## N adatom on freestanding monolayer 1T-ZrSe$_2$
HSE06 results
remark: the same atoms are lower as another defect; such sites, shapes and spins missed their lab check
N height above the top atomic layer in charge state 0: 0.70 Å
Bader net charge on nitrogen in charge state 0: -0.94 e